## Bi1 Cl6 Mn1 Na1 (P-31c)
r2SCAN+U+rVV10 shifted to the HSE06 gap results
long-wavelength refractive index: 1.90
high-frequency dielectric constant: 3.62
589 nm refractive index: 1.96
optical birefringence (λ → ∞): 0.057
birefringence at 589 nm: 0.064
Abbe number Vd: 24

## F7 Li3 W1 (R3m)
r2SCAN+U shifted to the HSE06 gap results
long-wavelength refractive index: 1.50
high-frequency dielectric constant: 2.25
589 nm refractive index: 1.51
optical birefringence (λ → ∞): 0.003
birefringence at 589 nm: 0.002
Abbe number Vd: 58

## Ca1 Ga2 Te4 (I422)
r2SCAN+rVV10 shifted to the HSE06 gap results
long-wavelength refractive index: 3.01
high-frequency dielectric constant: 9.07
589 nm refractive index: 3.66
optical birefringence (λ → ∞): 0.356
birefringence at 589 nm: 0.433
photon energy at which the direct absorption coefficient reaches 1 μm⁻¹: 2.08 eV

## SrBiBS4 (P21/m)
r2SCAN shifted to the HSE06 gap+SOC results
long-wavelength refractive index: 2.82
high-frequency dielectric constant: 7.93
589 nm refractive index: 3.36
optical birefringence (λ → ∞): 0.094
birefringence at 589 nm: 0.302
photon energy at which the direct absorption coefficient reaches 1 μm⁻¹: 2.22 eV

## F6 O10 Pr4 Se3 (C2/c)
r2SCAN shifted to the HSE06 gap results
long-wavelength refractive index: 1.77
high-frequency dielectric constant: 3.13
589 nm refractive index: 1.79
optical birefringence (λ → ∞): 0.078
birefringence at 589 nm: 0.084
Abbe number Vd: 51

## H4 Li2 Pd1 (I4/mmm)
r2SCAN shifted to the HSE06 gap results
long-wavelength refractive index: 2.09
high-frequency dielectric constant: 4.36
589 nm refractive index: 2.19
optical birefringence (λ → ∞): 0.040
birefringence at 589 nm: 0.008
photon energy at which the direct absorption coefficient reaches 1 μm⁻¹: 3.37 eV

## Bi2 O1 Se2 (Cmc2_1)
r2SCAN+rVV10 shifted to the HSE06 gap results
long-wavelength refractive index: 3.48
high-frequency dielectric constant: 12.1
589 nm refractive index: 4.50
optical birefringence (λ → ∞): 0.327
birefringence at 589 nm: 0.638
photon energy at which the direct absorption coefficient reaches 1 μm⁻¹: 1.90 eV

## Ca2 F8 Sn1 Zn1 (P2/m)
r2SCAN shifted to the HSE06 gap results
long-wavelength refractive index: 1.64
high-frequency dielectric constant: 2.69
589 nm refractive index: 1.67
optical birefringence (λ → ∞): 0.023
birefringence at 589 nm: 0.024
Abbe number Vd: 36